Si (Fd-3m), recoiling Si atom, bonded to 4 Si, 144-atom cell at 0 K, kicked about 3° off [110], 37° from pointing at a bonded neighbour, on a line that passes 0.2 Å from the Si atom 3.8 Å ahead, one trajectory after a recoil of 14.3 eV / r2SCAN molecular dynamics / recoil atom displacement after 38.33 fs: 2.50 Å / recoil atom displacement after 57.59 fs: 3.14 Å / recoil atom displacement after 85.37 fs: 3.59 Å
aluminium nitride (AlN) (P6_3mc), knocked-on nitrogen atom, hexagonal wurtzite lattice, struck atom bound to 4 aluminum atoms, cell of 192 atoms at 0 K, a single 39.1 eV recoil in the [-0.37 1 -0.63 0.32] direction, 20° from heading straight for a bonded atom, initial line of flight missing the aluminum atom 1.8 Å ahead by 0.7 Å / r2SCAN molecular dynamics / recoil atom displacement after 2.42 fs: 0.55 Å / recoil atom displacement after 3.41 fs: 0.75 Å / recoil atom displacement after 5.59 fs: 1.06 Å / recoil atom displacement after 7.84 fs: 1.24 Å / recoil atom displacement after 11.87 fs: 1.57 Å / recoil atom displacement after 17.14 fs: 2.05 Å
trisilicon tetranitride (Si3N4), knocked-on silicon atom, one simulation in a β-Si3N4-type supercell of 182 atoms at 0 K, 39.1 eV transferred to an atom bound to 4 N atoms, driving it away from one of them roughly 3° off that bond's line, 68° off the direction of a bonded atom and 87° off the c direction, along a line passing 1.4 Å from the N atom 4.8 Å further on / r2SCAN molecular dynamics / recoil atom displacement after 3.43 fs: 0.56 Å / recoil atom displacement after 4.82 fs: 0.77 Å / recoil atom displacement after 7.68 fs: 1.21 Å / recoil atom displacement after 11.39 fs: 1.75 Å / recoil atom displacement after 16.1 fs: 2.40 Å / recoil atom displacement after 24.9 fs: 3.46 Å
carbon (C) (Fd-3m), knocked-on carbon atom, one simulation of a primary knock-on atom with 4 bonds to carbon, 0 K cell of 184 atoms, launched with 32.6 eV roughly 3° off [-1-1-1] and 69° from head-on toward a bonded neighbor, launch line passing 0.2 Å from the carbon atom 4.6 Å ahead / r2SCAN molecular dynamics / recoil atom displacement after 2.46 fs: 0.55 Å / recoil atom displacement after 3.47 fs: 0.76 Å / recoil atom displacement after 5.06 fs: 1.06 Å / recoil atom displacement after 7.44 fs: 1.44 Å / recoil atom displacement after 11.22 fs: 1.87 Å / recoil atom displacement after 16.89 fs: 2.27 Å
ordered Si0.5Ge0.5 (F-43m), knocked-on silicon atom, E_recoil = 11.9 eV, single run, T = 0 K, N = 144 atoms, CN = 4 (Ge), PKA direction [-1 1 0.2], 43° off the PKA→Ge bond vector, impact parameter b = 0.5 Å to Si 3.9 Å ahead / r2SCAN molecular dynamics / recoil atom displacement after 36.31 fs: 2.43 Å / recoil atom displacement after 55.95 fs: 3.22 Å / recoil atom displacement after 83.05 fs: 3.76 Å / recoil atom displacement after 122.8 fs: 4.25 Å / recoil atom displacement after 187.38 fs: 5.02 Å / recoil atom displacement after 276.81 fs: 4.90 Å
aluminum(III) oxide (Al2O3), knocked-on aluminum atom, corundum, CN = 6 (O), 190 atoms, 0 K, one run with E_PKA = 56.3 eV, direction [1 -0.81 -0.19 -0.49], 39° off a PKA-to-ligand vector, impact parameter b = 0.7 Å to Al 3.1 Å ahead / r2SCAN molecular dynamics / recoil atom displacement after 36.41 fs: 3.07 Å / recoil atom displacement after 55.72 fs: 3.38 Å / recoil atom displacement after 80.71 fs: 3.34 Å / recoil atom displacement after 121.38 fs: 2.71 Å / recoil atom displacement after 182.13 fs: 1.61 Å / recoil atom displacement after 273.12 fs: 1.29 Å
GaAs (F-43m), recoiling As atom, bonded to 4 Ga, 144-atom cell at 0 K, kicked along [-0.2 -1 -0.57], 29° from pointing at a bonded neighbour, on a line that passes 1.2 Å from the Ga atom 2.1 Å ahead, one trajectory after a recoil of 22.6 eV / r2SCAN molecular dynamics / recoil atom displacement after 679.65 fs: 2.08 Å / recoil atom displacement after 1012.28 fs: 2.50 Å
carborundum (SiC) (F-43m), knocked-on carbon atom, single 24.8 eV recoil event in a 184-atom cell at 0 K, 4-fold Si coordination, launched ~3° from [110] and 33° from the vector to a bonded neighbour, initial line of flight passing 0.2 Å from the C atom 3.1 Å ahead / r2SCAN molecular dynamics / recoil atom displacement after 269.81 fs: 1.91 Å